Calculated properties

surface reaction Al(CH₃)₂Cl(ads) + TaCl₅(ads) → Al(CH₃)₂Cl₂(ads) + TaCl₄(ads) on Al-terminated Al₃Ta(110)
functional: rev-vdW-DF2
remark: further bonds break past the saddle
Ta-Cl distance in the transition state (breaking bond): 3.15 Å
Al-Cl distance in the transition state (forming bond): 3.00 Å
magnitude of the transition state's imaginary frequency (rigid slab): 51 cm-1
net Bader charge on the adsorbate in the transition state: -2.88 e
zero-point correction to the forward barrier: -0.01 eV